Calculated properties

Compound & Symmetry & Functional & Volume per atom [Å^3/atom] \\
\hline
YMo2SiC & Cmcm & r2SCAN & 16.1 \\